We ran PBEsol on HSE06 geometries on the complex formed by Cu at the Zn position and S at the O position in wurtzite ZnO (space group P63mc) (charge +1, spin 1, about Cs symmetry, nucleus: Zn with 3 O at 1.94 to 1.95 Å and 1 S at 2.29 Å, 3.72 Å from the atom with the most spin, mean of 2 alike) (remark: another electronic state than HSE06's; the isotropic part lacks core polarization) and found that its ⁶⁷Zn Fermi contact parameter a is -2.27 MHz and its ⁶⁷Zn anisotropic hyperfine constant b (A∥ = a + 2b) is -0.57 MHz.

We ran DFT-HSE06 on the complex formed by Mg at the Al position and Zn at the Al position in 2H-AlN (charge 0, spin 1, about Cs symmetry, nucleus: Zn with 4 N at 1.93 to 2.13 Å, part of the defect, 2.06 Å from the atom with the most spin) (remark: the isotropic part lacks core polarization) and found that its ⁶⁷Zn Fermi contact parameter a is -61.8 MHz and its ⁶⁷Zn anisotropic hyperfine constant b (A∥ = a + 2b) is 3.83 MHz.

When the complex formed by F at the O position and Zn at the In position in cubic In2O3 (charge +1, spin 1/2, on the In site with 6 O at a mean 2.19 Å, about C1 symmetry, nucleus: Zn with 5 O at 2.04 to 2.12 Å, part of the defect, 2.06 Å from the atom with the most spin) is calculated with DD-PBE0 on HSE06 geometries (remark: the isotropic part lacks core polarization), the ⁶⁷Zn Fermi contact parameter a is -60.0 MHz and the ⁶⁷Zn anisotropic hyperfine constant b (A∥ = a + 2b) is -4.52 MHz.

We ran PBEsol on HSE06 geometries on the complex formed by Li at the Zn position and Mg at the Zn position in indium gallium zinc oxide (InGaZnO4) (space group P2/m) (Ga and Zn ordered in rows, charge +1, spin 1, about Cs symmetry, nucleus: Zn with 4 O at 1.96 to 2.04 Å, 2.04 Å from the atom with the most spin, mean of 2 alike) (remark: the isotropic part lacks core polarization) and found that its ⁶⁷Zn Fermi contact parameter a is -7.02 MHz and its ⁶⁷Zn anisotropic hyperfine constant b (A∥ = a + 2b) is -0.72 MHz.